Calculated properties

| crystal | system | theory | remark | interatomic potential at 1.8 Å [eV] |
|---|---|---|---|---|
| isolated Ru⁰–Tl⁰ atom pair | lowest state found, referenced to the free atoms | scalar-relativistic MP2 | not checked against measurements; lacks spin-orbit coupling, which matters here; far from CCSD(T), as second order isn't enough | 7.217 |